Formula & Case & Method & Principal ¹⁷O hyperfine value (smallest in size) [MHz] & Principal ¹⁷O hyperfine value (middle in size) [MHz] & Principal ¹⁷O hyperfine value (largest in size) [MHz] & Core-polarization part of the isotropic ¹⁷O hyperfine coupling [MHz] \\
\hline
low quartz (SiO2) & complex formed by substitutional zirconium on the silicon site and substitutional zirconium on the silicon site, charge +1, spin 1/2, about C1 symmetry, nucleus: O with 2 Zr at 2.10 to 2.17 Å, with the most spin & hybrid DFT (HSE06) & 88.0 & 89.4 & -297 & 110 \\
alpha-Al2O3 & complex formed by substitutional yttrium on the aluminum site and substitutional zirconium on the aluminum site, charge 0, spin 1/2, about C3 symmetry, nucleus: O with 2 Al at 1.83 to 1.84 Å, 1 Zr at 2.16 Å and 1 Y at 2.28 Å, 2.16 Å from the atom with the most spin, mean of 3 alike & hybrid DFT (HSE06) & -0.20 & -0.58 & -11.9 & 1.99 \\